{"formula": "Mg2SnGeN4", "sg": "Pmn21", "case": "Al on Ge's site", "xc": "r2SCAN with HSE06 band edges", "remark": "further charges may be stable", "transition level above valence band (0/-1) [eV]": 0.91, "transition level below conduction band (0/-1) [eV]": 1.82}
{"formula": "sinoite (disilicon dinitride oxide)", "case": "silicon monovacancy paired with an oxygen monovacancy (V_Si–V_O)", "xc": "HSE", "remark": "v_O–v_Si(-3) may not be converged; v_O–v_Si(-4) may not be converged", "transition level above valence band (-3/-4) [eV]": 5.61, "transition level below conduction band (-3/-4) [eV]": 0.99}
{"formula": "titanium tetrafluoride", "sg": "No. 62", "case": "tantalum on the titanium site (Ta_Ti), Wyckoff site 4c, atomic coordinates 0.07, 0.25, 0.14", "xc": "r2SCAN+rVV10 with HSE06 band edges", "remark": "further charges may be stable; Its formation energy is below zero at every Fermi level, so either the crystal takes up this defect in bulk, or a competing phase that would limit it isn't listed", "transition level above valence band (+1/0) [eV]": 4.81, "transition level below conduction band (+1/0) [eV]": 1.65}
{"formula": "AgCuIn2S4", "sg": "I-42m", "case": "Ho on Ag's site", "xc": "r2SCAN with HSE06 band edges", "remark": "further charges may be stable; 4f levels left out", "transition level above valence band (+2/+1) [eV]": 1.02, "transition level below conduction band (+2/+1) [eV]": 0.06, "transition level above valence band (+1/0) [eV]": 1.07, "transition level below conduction band (+1/0) [eV]": 0.01}
{"formula": "C-type scandium oxide", "case": "scandium monovacancy paired with nitrogen on the oxygen site (V_Sc–N_O)", "xc": "r²SCAN", "transition level above valence band (+4/+2) [eV]": 0.27, "transition level above valence band (+2/+1) [eV]": 1.48, "transition level above valence band (+1/0) [eV]": 1.60, "transition level above valence band (0/-3) [eV]": 2.35, "transition level above valence band (-3/-4) [eV]": 2.99}
{"formula": "HfSiO4", "sg": "I41/amd", "case": "Ti on Hf's site next to a vacancy of O", "xc": "HSE", "remark": "some electrons of Ti_Hf–v_O(-3) may be the host's own", "transition level above valence band (-2/-3) [eV]": 6.94, "transition level below conduction band (-2/-3) [eV]": 0.30}
{"formula": "alpha-alumina", "sg": "No. 167", "case": "zirconium on the aluminum site paired with magnesium on the aluminum site (Zr_Al–Mg_Al)", "xc": "PBE0", "transition level above valence band (+1/0) [eV]": 0.75, "transition level above valence band (0/-1) [eV]": 6.95, "transition level above valence band (-1/-2) [eV]": 8.32}
{"formula": "MgCu2O4", "sg": "No. 88", "case": "magnesium monovacancy (V_Mg)", "xc": "HSE", "remark": "further charges may be stable", "transition level above valence band (+2/0) [eV]": 0.83, "transition level below conduction band (+2/0) [eV]": 1.29, "transition level above valence band (0/-1) [eV]": 1.04, "transition level below conduction band (0/-1) [eV]": 1.08, "transition level above valence band (-1/-2) [eV]": 1.20, "transition level below conduction band (-1/-2) [eV]": 0.92}
{"formula": "ferroelectric lithium niobate", "case": "indium on the lithium site (In_Li)", "xc": "DD-RSH-CAM", "remark": "further charges may be stable", "transition level above valence band (+2/+1) [eV]": 4.89, "transition level below conduction band (+2/+1) [eV]": 1.32}
{"formula": "zirconium silicate", "sg": "No. 141", "case": "aluminum on the silicon site (Al_Si)", "xc": "HSE", "remark": "further charges may be stable", "transition level above valence band (0/-1) [eV]": 0.63, "transition level below conduction band (0/-1) [eV]": 5.82}
{"formula": "beta-silicon nitride", "case": "carbon on the silicon site paired with boron on the silicon site (C_Si–B_Si)", "xc": "PBE0", "transition level above valence band (+1/0) [eV]": 0.97, "transition level above valence band (0/-1) [eV]": 1.79, "transition level above valence band (-1/-2) [eV]": 4.81, "transition level above valence band (-2/-3) [eV]": 5.18}
{"formula": "MoLa6O12", "sg": "No. 148", "case": "magnesium on the lanthanum site (Mg_La)", "xc": "HSE", "transition level above valence band (+2/+1) [eV]": 0.74, "transition level below conduction band (+2/+1) [eV]": 2.99, "transition level above valence band (+1/-1) [eV]": 1.38, "transition level below conduction band (+1/-1) [eV]": 2.34}
{"formula": "InLa3O6", "sg": "No. 36", "case": "magnesium on the indium site (Mg_In)", "xc": "DD-RSH-CAM", "transition level above valence band (+1/0) [eV]": 1.41, "transition level below conduction band (+1/0) [eV]": 4.03, "transition level above valence band (0/-1) [eV]": 2.01, "transition level below conduction band (0/-1) [eV]": 3.42}
{"formula": "wurtzite GaN", "sg": "P63mc", "case": "B on Ga's site next to Ca on Ga's site", "xc": "r²SCAN", "transition level above valence band (0/-1) [eV]": 0.54}
{"formula": "AgCd2GaS4", "sg": "I-42m", "case": "Ga vacancy", "xc": "r2SCAN with HSE06 band edges", "remark": "further charges may be stable", "transition level above valence band (0/-1) [eV]": 1.05, "transition level below conduction band (0/-1) [eV]": 1.05, "transition level above valence band (-1/-2) [eV]": 1.72, "transition level below conduction band (-1/-2) [eV]": 0.38, "transition level above valence band (-2/-3) [eV]": 1.74, "transition level below conduction band (-2/-3) [eV]": 0.36}
{"formula": "magnesium selenate", "sg": "No. 62", "case": "carbon on the oxygen site (C_O), Wyckoff position 8d at (0.12, 0.05, 0.33)", "xc": "DD-RSH-CAM", "remark": "further charges may be stable", "transition level above valence band (+4/+2) [eV]": 2.15, "transition level below conduction band (+4/+2) [eV]": 6.30, "transition level above valence band (+2/+1) [eV]": 4.07, "transition level below conduction band (+2/+1) [eV]": 4.38, "transition level above valence band (+1/-2) [eV]": 6.73, "transition level below conduction band (+1/-2) [eV]": 1.71}